Compound, Space group, Theory, Largest atomic moment [μB], Magnetisation [T], Lead of parallel spins over the best other order [meV per magnetic atom]
Ni₂WO₆, P3̄, r2SCAN+U, 1.71, 0.00, -7